Computed values

Compound & Space group & Method & Electronic permittivity by r2SCAN \\
\hline
LiBiTe$_2$ & R$\bar{3}$m, #166 & DFT-r2SCAN & 14.85 \\